With r²SCAN+rVV10, we obtain for zinc blende GaN with Ca on 12.5% of the cation sites and Ge on 12.5% of the cation sites (stress-free, one quasi-random Ga36Ca6Ge6N48 cell) a mean Bader net atomic charge on gallium of 1.64 e, a mean Bader net atomic charge on germanium of 2.03 e, a mean Bader net atomic charge on calcium of 1.44 e and a mean Bader net atomic charge on nitrogen of -1.66 e.

With r²SCAN+rVV10, we obtain for Sr+Si co-substituted rocksalt GaN (cation-site fractions: 4.17% Sr, 4.17% Si) (fully relaxed, single Ga<sub>44</sub>Sr<sub>2</sub>Si<sub>2</sub>N<sub>48</sub> SQS) a mean Bader net atomic charge on gallium of 1.73 e, a mean Bader net atomic charge on silicon of 3.09 e, a mean Bader net atomic charge on strontium of 1.42 e and a mean Bader net atomic charge on nitrogen of -1.77 e.